DFT results

When BaGa2O4 [Fd-3m] is calculated with HSE06, the calculated electronic band gap is 3.1 eV.
When an O_{F} center (site 3 of 3) in Pd₂InF₈ [C2/m] (1 of 24 replaced) is calculated with PBEsol, the substitution energy E_sub is 2.3 eV.